Simulation summary

crystal, space group, system, method, result
Mg5SeS3Te, Cm, -, PET-OMAD-S (machine-learned potential), polycrystalline shear modulus in the Voigt-Reuss-Hill approximation 42.77 GPa; VRH Young's modulus 104.9 GPa; highest Γ-point phonon frequency of the simulation cell 320.4 cm-1; mixing enthalpy with respect to I4/m Mg5Se4Te and I4/m Mg5S4Te 4.139 meV atom⁻¹; polycrystalline Poisson's ratio ν (Hill average) 0.227; longitudinal acoustic velocity (polycrystalline average) 5.813 km s⁻¹
CuMgCa, Pbcm, "In_Mg center, 1 in 8", PBEsol, electronic DOS in a window of about ±0.4 eV centered on the Fermi energy 0.516 states/eV per atom
Sc4GeSe3, I4/mmm, "neutral Va_Se center (site 2 of 2), 32-atom cell", r2SCAN, mean radial shift ⟨Δr⟩ of the defect's first neighbours (negative if inward) 0.008 angstrom; largest displacement of a host atom 0.048 angstrom
Na2CrO4, I-42m, "(100) surface, 13.8 Å film", HSE06, IP 7.8 eV
ordered HfGa0.5Al1.5, R-3m, -, LDA, electronic DOS in a window of about ±0.4 eV centered on the Fermi energy 0.370 states/eV per atom
HgSn3Pb2Te6, P-1, "neutral Va_Sn center (site 1 of 2), 36-atom cell, from the pure elements", PET-OMat-S (machine-learned potential), energy of formation 0.6 eV
Ir, I4/mmm, "Sc substituting for Ir, 1 in 36", r2SCAN, cell parameter a 2.725 angstrom; c-axis lattice parameter 3.851 angstrom; average distance from the dopant site to its 12 nearest neighbors 2.746 angstrom; relative change in mean atomic volume 0.624 %
CaPd2GaGe, P4/nmm, "(100) surface, 6.2 Å film", PBEsol, electronic DOS in a window of about ±0.2 eV centered on the Fermi energy 0.669 states/eV per atom